{"formula": "antipolar orthorhombic (Pbca) Hf0.5Zr0.5O2 with Sr on 3.12% of the cation sites and compensating vacancies on 1.56% of the O sites", "case": "clamped to the polar phase's (111) plane at +3% biaxial strain, in its own lowest orientation, one quasi-random Zr16Hf15SrO63 cell", "xc": "r2SCAN+rVV10", "remark": "not checked against measurements", "energy relative to the polar Pca21 film [meV per formula unit]": 0.5}
{"formula": "oxygen-deficient Hf0.5Zr0.5O2 in the antipolar Pbca phase, with 1.56% of oxygen sites empty and no charge compensation", "case": "in-plane lattice fixed to the polar phase's (111) plane at +2% biaxial strain, most stable orientation of this phase, one Hf16Zr16O63 special quasirandom structure", "xc": "PBEsol", "remark": "not checked against measurements", "energy relative to the polar Pca21 film [meV per formula unit]": -7.2}
{"formula": "polar orthorhombic (Pca21) HfO2 with Ti on 6.25% of the cation sites", "case": "clamped to the polar phase's (001) plane at 0% biaxial strain, in its own lowest orientation, one quasi-random Hf30Ti2O64 cell", "xc": "r²SCAN", "remark": "not checked against measurements", "energy relative to the polar Pca21 film [meV per formula unit]": 0.0}
{"formula": "(La, Nb)-codoped t-HfO2 (P42/nmc) with dopants on 6.25% and 6.25% of cation sites, respectively", "case": "in-plane lattice fixed to the polar phase's (001) plane at 0% biaxial strain, most stable orientation of this phase, one Hf28La2Nb2O64 special quasirandom structure", "xc": "PBEsol", "remark": "the same calculation in r2SCAN+rVV10 missed its lab check; the tetragonal cell is distorted, and is tetragonal only on average", "energy relative to the polar Pca21 film [meV per formula unit]": 38.7}
{"formula": "polar orthorhombic (Pca21) Hf0.5Zr0.5O2 with La on 12.5% of the cation sites and compensating vacancies on 3.12% of the O sites", "case": "in-plane lattice fixed to the polar phase's (001) plane at +2% biaxial strain, most stable orientation of this phase, one Hf14Zr14La4O62 special quasirandom structure", "xc": "LDA", "remark": "not checked against measurements; the polar phase is strongly distorted; the best-oriented polar phase is strongly distorted", "energy relative to the polar Pca21 film [meV per formula unit]": -11.7}
{"formula": "N-doped m-HfO2 (P21/c), 3.12% of anion sites substituted, with 1.56% compensating O vacancies", "case": "clamping: polar-phase (001) plane at -2% biaxial strain, orientation: lowest in energy for this phase, cell: Hf32O61N2", "xc": "r2SCAN+rVV10", "remark": "not checked against measurements", "energy relative to the polar Pca21 film [meV per formula unit]": -40.6}
{"formula": "polar orthorhombic (Pca21) HfO2 with Gd on 6.25% of the cation sites and compensating vacancies on 1.56% of the O sites", "case": "in-plane lattice fixed to the polar phase's (111) plane at -2% biaxial strain, most stable orientation of this phase, one Hf30Gd2O63 special quasirandom structure", "xc": "PBEsol", "remark": "not checked against measurements", "energy relative to the polar Pca21 film [meV per formula unit]": -0.6}
{"formula": "Er-doped monoclinic HfO2 (P21/c) with Er on 6.25% of cation sites and charge-compensating vacancies on 1.56% of O sites", "case": "in-plane lattice fixed to the polar phase's (111) plane at 0% biaxial strain, most stable orientation of this phase, one Hf30Er2O63 special quasirandom structure", "xc": "r2SCAN+rVV10", "remark": "not checked against measurements; the monoclinic phase is strongly distorted", "energy relative to the polar Pca21 film [meV per formula unit]": 43.1}
{"formula": "magnesium-doped tetragonal Hf0.5Zr0.5O2 (space group P42/nmc) with Mg on 6.25% of its cation sites and compensating vacancies on 3.12% of its O sites", "case": "in-plane lattice fixed to the polar phase's (111) plane at -2% biaxial strain, most stable orientation of this phase, one Hf15Zr15Mg2O62 special quasirandom structure", "xc": "PBEsol", "remark": "the same calculation in r2SCAN+rVV10 missed its lab check; the tetragonal cell is distorted, and is tetragonal only on average", "energy relative to the polar Pca21 film [meV per formula unit]": -17.9}
{"formula": "barium-doped tetragonal HfO2 (space group P42/nmc) with Ba on 6.25% of its cation sites and compensating vacancies on 3.12% of its O sites", "case": "in-plane lattice fixed to the polar phase's (001) plane at 0% biaxial strain, most stable orientation of this phase, one Hf30Ba2O62 special quasirandom structure", "xc": "LDA", "remark": "the same calculation in r2SCAN+rVV10 missed its lab check; the tetragonal cell is distorted, and is tetragonal only on average", "energy relative to the polar Pca21 film [meV per formula unit]": 13.9}
{"formula": "vacancy-compensated In-doped ZrO2 in the antipolar Pbca structure, 6.25% In on cation sites, 1.56% V_O on O sites", "case": "in-plane lattice fixed to the polar phase's (111) plane at 0% biaxial strain, most stable orientation of this phase, one Zr30In2O63 special quasirandom structure", "xc": "r²SCAN", "remark": "not checked against measurements", "energy relative to the polar Pca21 film [meV per formula unit]": -7.0}
{"formula": "tetragonal ZrO2 (P42/nmc)", "case": "epitaxially strained to the (101) plane of the polar phase at 0% biaxial strain, in its own lowest-energy orientation", "xc": "r²SCAN", "remark": "the same calculation in r2SCAN+rVV10 missed its lab check", "energy relative to the polar Pca21 film [meV per formula unit]": 31.5}
{"formula": "polar orthorhombic (Pca21) Hf0.5Zr0.5O2 with Er on 6.25% of the cation sites and compensating vacancies on 1.56% of the O sites", "case": "in-plane lattice fixed to the polar phase's (001) plane at -2% biaxial strain, most stable orientation of this phase, one Hf15Zr15Er2O63 special quasirandom structure", "xc": "r²SCAN", "remark": "not checked against measurements", "energy relative to the polar Pca21 film [meV per formula unit]": -23.4}
{"formula": "vacancy-compensated Lu-doped Hf0.5Zr0.5O2 in the antipolar Pbca structure, 6.25% Lu on cation sites, 1.56% V_O on O sites", "case": "in-plane lattice fixed to the polar phase's (001) plane at -2% biaxial strain, most stable orientation of this phase, one Hf15Zr15Lu2O63 special quasirandom structure", "xc": "r²SCAN", "remark": "not checked against measurements", "energy relative to the polar Pca21 film [meV per formula unit]": -40.1}
{"formula": "antipolar orthorhombic (Pbca) HfO2 with Al on 6.25% of the cation sites and Nb on 6.25% of the cation sites", "case": "clamped to the polar phase's (001) plane at 0% biaxial strain, in its own lowest orientation, one quasi-random Hf28Al2Nb2O64 cell", "xc": "HSE06 on r2SCAN+rVV10 geometries", "remark": "not checked against measurements", "energy relative to the polar Pca21 film [meV per formula unit]": 15.2}
{"formula": "vacancy-compensated Ba-doped Hf0.5Zr0.5O2 in the antipolar Pbca structure, 3.12% Ba on cation sites, 1.56% V_O on O sites", "case": "in-plane lattice fixed to the polar phase's (111) plane at +1% biaxial strain, most stable orientation of this phase, one Zr16Hf15BaO63 special quasirandom structure", "xc": "PBEsol", "remark": "not checked against measurements", "energy relative to the polar Pca21 film [meV per formula unit]": -8.5}
{"formula": "Be-doped monoclinic Hf0.5Zr0.5O2 (P21/c) with Be on 3.12% of cation sites and charge-compensating vacancies on 1.56% of O sites", "case": "in-plane lattice fixed to the polar phase's (001) plane at +2% biaxial strain, most stable orientation of this phase, one Zr16Hf15BeO63 special quasirandom structure", "xc": "HSE06 on r2SCAN+rVV10 geometries", "remark": "not checked against measurements", "energy relative to the polar Pca21 film [meV per formula unit]": -93.4}
{"formula": "Ca-doped monoclinic ZrO2 (P21/c) with Ca on 6.25% of cation sites and charge-compensating vacancies on 3.12% of O sites", "case": "in-plane lattice fixed to the polar phase's (001) plane at 0% biaxial strain, most stable orientation of this phase, one Zr30Ca2O62 special quasirandom structure", "xc": "r²SCAN", "remark": "not checked against measurements; the polar phase is strongly distorted", "energy relative to the polar Pca21 film [meV per formula unit]": -27.6}
{"formula": "vacancy-compensated Be-doped HfO2 in the antipolar Pbca structure, 3.12% Be on cation sites, 1.56% V_O on O sites", "case": "in-plane lattice fixed to the polar phase's (111) plane at 0% biaxial strain, most stable orientation of this phase, one Hf31BeO63 special quasirandom structure", "xc": "LDA", "remark": "not checked against measurements", "energy relative to the polar Pca21 film [meV per formula unit]": -12.4}
{"formula": "Ba-doped monoclinic ZrO2 (P21/c) with Ba on 6.25% of cation sites and charge-compensating vacancies on 3.12% of O sites", "case": "in-plane lattice fixed to the polar phase's (001) plane at -2% biaxial strain, most stable orientation of this phase, one Zr30Ba2O62 special quasirandom structure", "xc": "LDA", "remark": "not checked against measurements", "energy relative to the polar Pca21 film [meV per formula unit]": -5.8}
{"formula": "antipolar Pbca phase of ZrO2 with 12.5% Ce substitution on the cation sublattice", "case": "in-plane lattice fixed to the polar phase's (111) plane at +2% biaxial strain, most stable orientation of this phase, one Zr28Ce4O64 special quasirandom structure", "xc": "PBEsol", "remark": "not checked against measurements", "energy relative to the polar Pca21 film [meV per formula unit]": 8.1}
{"formula": "(La, Ta) co-doped monoclinic Hf0.5Zr0.5O2 (P21/c) with 6.25% La and 6.25% Ta on the cation sites", "case": "in-plane lattice fixed to the polar phase's (001) plane at 0% biaxial strain, most stable orientation of this phase, one Hf14Zr14La2Ta2O64 special quasirandom structure", "xc": "r²SCAN", "remark": "not checked against measurements", "energy relative to the polar Pca21 film [meV per formula unit]": -28.6}
{"formula": "m-phase Hf0.5Zr0.5O2 (P21/c) with a titanium content of 12.5% of all cations", "case": "in-plane lattice fixed to the polar phase's (001) plane at +2% biaxial strain, most stable orientation of this phase, one Hf14Zr14Ti4O64 special quasirandom structure", "xc": "LDA", "remark": "not checked against measurements", "energy relative to the polar Pca21 film [meV per formula unit]": -77.0}